Computed values

According to RPBE ΔSCF on r2SCAN+rVV10 geometries, a surface Co atom (bonded to 7 Si, and to Cl and Ti of the adsorbate; 0.4 Å below the adsorbate-free surface's top heavy atom) beside reacted TiCl4 (split into Cl3Ti (on Co and Si) and Cl (on Co and Si)) on adsorbate-free CoSi2(111) cut to expose an intact Si-Co-Si sandwich layer (coverage 0.91 per nm²) (remark: its lab check passed, but had no case like this; other products may be lower) has a Co 2p3/2 CLS relative to the substrate component of -0.12 eV.

According to PBEsol ΔSCF on r2SCAN+rVV10 geometries, a surface Co atom (bonded to 9 Co, and to C and Pt of the adsorbate; 0.2 Å above the adsorbate-free surface's top heavy atom; one of 2 alike) beside reacted Pt(MeCp)Me3 (split into C7H10Pt (on Co) and 2 × CH3 (on Co)) on uncovered (0001) face of cobalt (coverage 1.19 per nm²) (remark: its lab check passed, but had no case like this; other products may be lower; about the mean of a spin-split line) has a Co 2p3/2 CLS relative to the substrate component of -0.16 eV.

According to HSE06 ΔSCF on r2SCAN+rVV10 geometries, a Co atom (bonded to 7 C, and to Hf of the surface) of intact adsorbed CoCp(CO)2 on hydroxylated monoclinic HfO2(-111), with 2.3 terminal OH and 2.3 bridging OH per nm² (coverage 0.76 per nm²) (remark: not checked against measurements; a bond of the surface opens; less sure for a transition metal in a compound) has a core-level Co 2p3/2 binding-energy shift (relative to Co bonded to 7 C in gaseous CoCp(CO)2) of -1.28 eV.